Computed values

With DD-PBE0 on HSE06 geometries, we obtain for interstitial C next to interstitial C in 4H-SiC in P63mc (4H polytype, charge +1, spin 1/2, about Cs symmetry, nucleus: Si with 5 C at 1.78 to 2.06 Å and 2 Si at 2.64 Å, 1.78 Å from the atom with the most spin) (remark: the isotropic part lacks core polarization) a Si-29 contact hyperfine constant of -61.2 MHz and a ²⁹Si anisotropic hyperfine parameter b (with A∥ = a + 2b) of -14.3 MHz.